Computed values

tetragonal CoPtNi2 [I-4m2, no. 119], (100) slab, 9.0 Å thick film
functional: HSE
remark: doubtful: the run may have ended in a false, metastable or unconverged electronic or spin state
work function: 4.31 eV

PtPdTe3Se, sheet
functional: vdW-DF-C09
remark: doubtful
work function: 5.41 eV

PdAu, (100) film, ~9 Å slab cut parallel to {0001} of the hexagonal parent structure, with Cu occupying the outermost Au sites
functional: HSE
work function: 4.90 eV

orthorhombic VRh2 [Pnma, no. 62], (001) slab, 15.3 Å thick film
functional: HSE
work function: 4.39 eV

CaO4Cl2, neutral Ca vacancy (V(Ca)) in a sheet, calculated in a cell of 28 atoms
functional: HSE
work function: 5.15 eV

tetragonal BaAg2Zn2 [I4/mmm, no. 139], (100) slab, 4.7 Å thick film
functional: GGA-PBEsol
work function: 3.29 eV

rhombohedral Bi2Sb2Te3 [R-3m, no. 166], (11-20) slab, 4.4 Å thick film
functional: rSCAN
remark: doubtful
work function: 4.33 eV

tetragonal TaCo2Ni [I-4m2, no. 119], (100) slab, 5.4 Å thick film
functional: HSE
remark: doubtful: the cells may be in different spin or electronic states, so their differences needn't come from the stated change
work function: 4.29 eV